Simulation summary

Compound; Symmetry; System; Method; Remark; Result
tetragonal Ca4BiTeSBr; I-4m2, #119; -; r2SCAN0; -; computed band gap 2.78 eV
wurtzite InAs; -; -; DFT (PBEsol); -; highest zone-centre vibration of the computed cell 219.1 cm⁻¹
palmierite-type Sr3V2O8; -; (10-10) in-plane biaxial strain of +3%; DFT (PBEsol); without LO-TO splitting; top optical phonon 865 cm-1
cubic Ni2CoGa; F-43m, #216; -; DFT (PBEsol); -; net moment 0.42 μB/atom
tetragonal CaHgF4; P4/mmm, #123; -; HSE06 hybrid DFT; doubtful: it includes the strain energy of another functional's geometry; energy of mixing from CaF2 and HgF2 in the Fm-3m structure 0.810 meV/atom
KLiCu2Br4; I222; +1% uniaxial strain along [010]; HSE06 hybrid DFT; -; computed band gap 3.47 eV
orthorhombic Nb3Ag2; Fmmm, #69; -; AM05; -; density of states within about 0.4 eV of the Fermi level 0.653 states/eV per atom
Ti5Si; R32; -; TM; -; density of states within about 0.2 eV of the Fermi level 0.893 states/eV per atom
triclinic Cu2ScInS3Te; P1, #1; -; HSE06 hybrid DFT; doubtful: it includes the strain energy of another functional's geometry; energy of mixing from Cu2In2S3Te and Cu2Sc2S3Te in the C2 structure 39.27 meV/atom
rhombohedral HgMg2S2Se; R3m, #160; -; HISS+SOC; -; volume 24.5 Å³/atom
tetragonal HfRu2B2; I4/mmm, #139; -; WC; -; density of states within about 0.2 eV of the Fermi level 0.604 states/eV per atom
orthorhombic Rb2VCl3F; Immm, #71; +1.6% [001] uniaxial strain; r2SCAN meta-GGA; not the ground state; volume 25.5 Å³/atom
orthorhombic Ti2N2O; Cmc21, #36; -; r2SCAN+D3(BJ); doubtful: it includes the strain energy of another functional's geometry; energy of formation -2.02 eV/atom
BeCd3Te3Se; R3m; -; HSE06 hybrid DFT; -; energy of formation -0.58 eV/atom
monoclinic ordered V5In0.5Ga0.5; C2/m, #12; -; DFT-LDA; -; density of states within about 0.4 eV of the Fermi level 1.022 states/eV per atom
rhombohedral Sc3Sb2; R-3m, #166; -; r2SCAN meta-GGA; -; density of states within about 0.2 eV of the Fermi level 0.935 states/eV per atom
monoclinic Ba2SrCu3O6; C2/m, #12; -; r2SCAN+D3(BJ)-ATM; -; computed band gap 0.00 eV
InGaAl2O6; R-3; -; HSE06+BSE; -; refractive index at 589 nm with excitons 1.952
tetragonal ordered In0.75Al0.25P; I-42m, #121; (100) in-plane biaxial strain of -0.8%; r2SCAN meta-GGA; -; static permittivity 11.7
cubic LiAlC; F-43m, #216; -; PET-OMat-S+D3(BJ) (machine-learned potential); -; lowest optical phonon at the zone centre (negative if imaginary) 538.2 cm⁻¹
rhombohedral VCrO2; R-3m, #166; fixed VMoO2 cell; DFT (PBEsol); -; "density of states within about 0.2 eV of the Fermi level 0.717 states/eV per atom; mean Fermi velocity 2.761 10⁵ m/s; spin polarisation near the Fermi level 15.48 %; largest spin moment on one atom 2.310 μB"
tetragonal CsInSe2; I-4m2, #119; -; SG4; -; "elastic constant C13 17.85 GPa; elastic constant C33 43.46 GPa; elastic constant C44 17.15 GPa; Poisson's ratio (Hill average) 0.264; longitudinal speed of sound in a polycrystal 3.060 km/s; transverse speed of sound in a polycrystal 1.732 km/s"
rocksaline MgMoN2; -; applied [0001]–[11-20] shear of +4.5%; vdW-DF; -; computed smallest direct gap 1.575 eV
monoclinic InIBr2; Cm, #8; -; HSE06+D3; -; mean distance from I to its 2 nearest neighbours 2.881 Å